According to r²SCAN+rVV10, a loss peak (mostly the O-H stretch of weakly hydrogen-bonded OH bonded to two Al and Hf) in the infrared difference spectrum (after less before, reacting groups only, field normal to the surface, 20 cm-1 line width) of the step O-H* + (O)2HfCl2* → (O)3HfCl* + HCl (earlier: HfCl4 binds at O-H and loses Cl as HCl, then the grafted group loses Cl as HCl to another O-H) on hydroxylated α-Al2O3(0001), with 15.3 bridging OH per nm² (1.4 nm² cell) (remark: not checked against measurements; the product may have lower forms) has a loss of infrared intensity per cell, expressed as that of a single line of equal height of 44 km/mol.